DFT results

A surface Ru atom (bonded to 3 H and 9 Ru, and to Hf of the adsorbate; level with the adsorbate-free surface's top heavy atom) beside reacted Hf(OEt)4 (turned into C8H21HfO4 (with H from the slab, on Ru)) on H_fcc/Ru(0001) at θ_H = 1 (surface concentration Γ = 0.63 nm⁻²) was studied in RPBE ΔSCF on r2SCAN+rVV10 geometries (remark: its lab check passed, but had no case like this; other products may be lower), where its binding energy of the Ru 3d5/2 photoemission line (zero at the Fermi level, calibrated using one measured line) equals 279.75 eV and its ΔE$_B$(Ru 3d5/2) relative to the substrate line equals -0.24 eV. A Ru atom (bonded to 8 C, and to 3 Co of the surface) of intact adsorbed (benzene)(1,3-cyclohexadiene)ruthenium on pristine Co(0001) (surface concentration Γ = 1.19 nm⁻²) was studied in PBEsol ΔSCF on r2SCAN+rVV10 geometries (remark: its lab check passed, but had no case like this; partly dissociated, with a bond stretched by over 18%; its calibration, in a metal, may not carry over; less sure for a transition metal in a compound), where its binding energy of the Ru 3d5/2 photoemission line (zero at the Fermi level, calibrated using one measured line) equals 279.87 eV. A Ru atom (bonded to 7 C, and to 3 Mo of the surface) of intact adsorbed (2,4-dimethylpentadienyl)(ethylcyclopentadienyl)ruthenium on pristine Mo(110) (surface concentration Γ = 0.89 nm⁻²) was studied in r2SCAN ΔSCF on r2SCAN+rVV10 geometries (remark: its lab check passed, but had no case like this; partly dissociated, with a bond stretched by over 18%; its calibration, in a metal, may not carry over; less sure for a transition metal in a compound), where its binding energy of the Ru 3d5/2 photoemission line (zero at the Fermi level, calibrated using one measured line) equals 279.90 eV. A Ru atom (bonded to 7 C) of intact adsorbed tricarbonyl(1,3-cyclohexadiene)ruthenium on ZrO$_2$($\bar{1}$11) (monoclinic, hydroxylated, bridging OH at 4.5 nm⁻²) (surface concentration Γ = 0.75 nm⁻²) was studied in PBEsol ΔSCF on r2SCAN+rVV10 geometries (remark: its lab check passed, but had no case like this; its calibration, in a metal, may not carry over; less sure for a transition metal in a compound), where its binding energy E$_b$ of the ruthenium 3d5/2 level with respect to the vacuum level of the surface without adsorbates (calibrated to one measured line) equals 286.73 eV. Within r2SCAN ΔSCF on r2SCAN+rVV10 geometries, a Ru atom (in HO3Ru; bonded to 3 O, and to 2 Ge of the surface) of reacted RuO4 (split into GeHO3Ru (with GeH from the slab, on Ge) and O (on Ge)) on Ge(100)-(2×1) with two H atoms per dimer, one at each end (surface concentration Γ = 0.78 nm⁻²) (remark: its lab check passed, but had no case like this; its calibration, in a metal, may not carry over; other products may be lower; less sure, as electrons probably drifted into a level that the hole pulls down; less sure for a transition metal in a compound) is found to have a binding energy E$_b$ of the ruthenium 3d5/2 level with respect to the vacuum level of the surface without adsorbates (calibrated to one measured line) of 286.90 eV.